Calculated properties

We ran DFT-r2SCAN on intermetallic BaTi2Ir2 (I4/mmm) (remark: without LO-TO splitting) and found that its highest zone-center phonon is 294 cm⁻¹. When intermetallic FePt2Ni (P4/mmm) (+1% (001) biaxial strain) is calculated with DFT-HSE06 (remark: without LO-TO splitting), the highest zone-center phonon is 242 cm⁻¹. When AlIn3P2Sb2 (Pmm2) is calculated with DFT-PBEsol (remark: without LO-TO splitting), the highest zone-center phonon is 349 cm⁻¹. When Sr5SSe4 (I4/mmm) (at 2 GPa) is calculated with DFT-r2SCAN (remark: without LO-TO splitting), the highest zone-center phonon is 244 cm⁻¹.